## amorphous In-Ga-Zn oxide (In:Ga:Zn = 1:3:6), O atom (neighbours Ga at 1.85 Å (which has 4 O), Zn at 1.89 Å (2 O), Zn at 1.90 Å (4 O); 3.25 Å from the defect) at an O vacancy with one H 4.0 Å away (charge 0; as H on metal; the missing O was bonded to 1 Ga and 3 Zn; the metals nearest to the vacant site are Zn at 1.6 Å, Zn at 1.7 Å, Zn at 1.8 Å, Zn at 3.5 Å and Zn at 3.5 Å)
HSE06 on r2SCAN geometries results
remark: a learned potential made the glass; this form is never the stable one in HSE06
l = 0 component of the spin population in the atom's PAW augmentation sphere: 0.006 electrons
p-orbital spin population in the atom's PAW sphere: 0.040 electrons

## hydroxylated monoclinic HfO2(001), with 7.6 bridging OH per nm², then modified (OH replaced by F: 5.7 per nm²), recoil ejection of Hf from the surface, kick along the outward normal to the Hf atom, which has 4 Hf-O and 2 Hf-F bonds to the surface and lies 1.16 Å below the highest atom, 1.06 nm² cell at 0 K, one trajectory after a recoil of 21.52 eV, the departing fragment being the kicked atoms with any ligands that hung on them, less any that have broken away
r2SCAN molecular dynamics results
remark: may be off, as the trajectory didn't conserve energy well
inward force on the departing fragment at 281.5 fs: 3.28 eV/Å
inward force on the departing fragment at 310 fs: -2.11 eV/Å
inward force on the departing fragment at 334 fs: 2.84 eV/Å

## reaction Mo(CH2CHCH2)Cp(CO)2* + O* → Mo(CH2CHCH2)(CO)2* + cyclo[CH(O)CHCHCHCH]* on Mo(110) precovered with 4.6 O per nm², slab cell with a surface area of 1.75 nm²
RPBE//rev-vdW-DF2 results
remark: the barrier may be too low, as DFT didn't follow the whole path; DFT didn't follow the whole path
energy barrier measured from the isolated adsorbed reactants: 3.70 eV

## hydroxyl-covered hexagonal La2O3(0001) bearing 10.0 OH groups per square nanometer, surface O atom (bonded to H and 2 La, and to Ti of the adsorbate; level with the adsorbate-free surface's top heavy atom; one of 2 alike) beside the adsorbed product of the step O-H* + TiCl4 → O-TiCl3* + HCl, adsorbed at an areal density of 0.83/nm²
r2SCAN on r2SCAN+rVV10 geometries results
remark: one of several forms of this termination; the surface is metastable, as it has a lower form; the product may have lower forms
net Bader charge of the oxygen atom in the ground state: -1.30 e
range of initial-state O 1s core-level shifts among like atoms (max − min): 0.13 eV